{"formula": "bare W(110) versus amorphous Si3N4 with surface densities of 4.3 nm⁻² NH2 and 4.3 nm⁻² NH", "case": "initial uptake of tetraisopropoxohafnium after the inhibitor aniline (100 Pa; a full layer wherever it stays), precursor at 10 Pa", "xc": "transition-state theory on rev-vdW-DF2//r2SCAN+rVV10 (no better than guessing on published processes)", "remark": "this method missed its lab check on sticking probabilities; first steps on ideal surfaces, not a film's selectivity; one patch of a glass that a learned potential made; the slab has a lower form; this approach missed its lab check on selectivity; uptake on W(110) may be too high", "log10 of the uptake rate on W(110) over that on Si3N4 (150 °C)": 0.1, "log10 of the uptake rate on W(110) over that on Si3N4 (250 °C)": 1.2, "log10 of the uptake rate on W(110) over that on Si3N4 (350 °C)": 1.1}